| Compound | Symmetry | Case | Theory | Remark | Result |
|---|---|---|---|---|---|
| Hf2CoAu | P21/m | - | DFT (LDA) | - | density of states within about 0.2 eV of the Fermi level 0.584 states/eV per atom |
| RhPd8 | I4/mmm | (100)-oriented surface, film 8.2 angstroms in thickness | WC | - | density of states within about 0.2 eV of the Fermi level 2.422 states/eV per atom |
| Co3PdNi2 | P4/mmm | (110)-oriented surface, film 3.5 angstroms in thickness | DFT (r2SCAN) | - | density of states within about 0.2 eV of the Fermi level 0.998 states/eV per atom; spin polarisation near the Fermi level -72.98 %; largest spin moment on one atom 2.179 μB |
| CoPt4Ni4 | I4/mmm | (100) surface, 11.9 Å film | hybrid DFT (HSE06) | - | density of states within about 0.2 eV of the Fermi level 0.281 states/eV per atom; spin polarisation near the Fermi level -15.60 %; largest spin moment on one atom 2.458 μB |
| ZrTaAg | P4/nmm | - | hybrid DFT (HSE06) | - | density of states within about 0.2 eV of the Fermi level 0.676 states/eV per atom |
| Ta2AgAl3 | P6_3/mmc | (10-10)-oriented surface, film 4.5 angstroms in thickness | SOGGA | - | density of states within about 0.2 eV of the Fermi level 1.023 states/eV per atom |
| Zr2Ge | P4/nmm | (001)-oriented surface, film 7.7 angstroms in thickness | r2SCAN+rVV10 | - | density of states within about 0.2 eV of the Fermi level 1.292 states/eV per atom |
| TiV2 | - | film with its surfaces parallel to the (10-10) planes, ca. 13 Å thick, outermost vanadium exchanged for niobium | hybrid DFT (HSE06) | - | density of states within about 0.2 eV of the Fermi level 1.053 states/eV per atom |
| Ni5Ga2Si | I4/mmm | (100)-oriented surface, film 9.1 angstroms in thickness | HISS | - | density of states within about 0.2 eV of the Fermi level 0.392 states/eV per atom |
| Hf3Fe2In | P4/mmm | - | DFT-PBEsol | - | density of states within about 0.2 eV of the Fermi level 0.703 states/eV per atom; shear modulus (Hill average) 67.42 GPa; Young's modulus (Hill average) 173.9 GPa; elastic constant C11 286.2 GPa; elastic constant C12 71.69 GPa; elastic constant C13 81.17 GPa |
| MoPt3Pd3 | - | film with its surfaces parallel to the (0001) planes, about 9 Å thick, orientation given in the ordered crystal's axes, with gold in place of the outermost palladium | DFT (r2SCAN) | - | density of states within about 0.2 eV of the Fermi level 0.794 states/eV per atom |
| Mn3Sn2 | - | (10-11) film, about 9 Å thick | DFT (r2SCAN) | not the ground state; doubtful: the result may owe much to the strain of another method's geometry | density of states within about 0.2 eV of the Fermi level 0.805 states/eV per atom; spin polarisation near the Fermi level -20.45 %; largest spin moment on one atom 3.111 μB |
| AuSn2 | C2/c | (001)-oriented surface, film 8.6 angstroms in thickness | vdW-DF2 | - | density of states within about 0.2 eV of the Fermi level 0.507 states/eV per atom |
| Ir3RhIn4 | I4/mmm | (100)-oriented surface, film 6.9 angstroms in thickness | DFT-PBEsol | - | density of states within about 0.2 eV of the Fermi level 0.620 states/eV per atom |
| CaCo2P2 | P4/nmm | (100)-oriented surface, film 15.4 angstroms in thickness | DFT (LDA) | - | density of states within about 0.2 eV of the Fermi level 0.625 states/eV per atom |
| MgLaPd2Al | P4/nmm | - | hybrid DFT (HSE06) | - | density of states within about 0.2 eV of the Fermi level 0.520 states/eV per atom |
| CaPdMnGe2 | I-4m2 | (100) surface, 4.1 Å film | hybrid DFT (HSE06) | - | density of states within about 0.2 eV of the Fermi level 0.345 states/eV per atom; largest spin moment on one atom 4.393 μB |
| Ta2Mo5 | R-3m | (10-11)-oriented surface, film 7.6 angstroms in thickness | DFT (r2SCAN) | - | density of states within about 0.2 eV of the Fermi level 0.855 states/eV per atom |
| Y3Au2Zn | - | film with its surfaces parallel to the (110) planes, ca. 13 Å thick, outermost gold exchanged for silver | hybrid DFT (HSE06) | - | density of states within about 0.2 eV of the Fermi level 0.588 states/eV per atom |
| HfNbSn2S8 | Pm | ultrathin sheet, 1L | r2SCAN+D3(BJ) | - | density of states within about 0.2 eV of the Fermi level 0.347 states/eV per atom |
| TiCoAl2 | R-3m | - | DFT-PBEsol | - | density of states within about 0.2 eV of the Fermi level 1.095 states/eV per atom; mean Fermi velocity 2.433 10⁵ m/s; spin polarisation near the Fermi level -22.14 %; largest spin moment on one atom 0.689 μB |
| HfPd5In4 | P4/mmm | (110)-oriented surface, film 9.4 angstroms in thickness | hybrid DFT (HSE06) | doubtful | density of states within about 0.2 eV of the Fermi level 0.302 states/eV per atom |
| SrZrPI | R3m | - | BLYP | - | density of states within about 0.2 eV of the Fermi level 0.409 states/eV per atom; mean Fermi velocity 1.572 10⁵ m/s |
| Y2PdAs2 | P6_3mc | (10-10)-oriented surface, film 7.4 angstroms in thickness | r2SCAN+D3(BJ) | doubtful | density of states within about 0.2 eV of the Fermi level 0.373 states/eV per atom |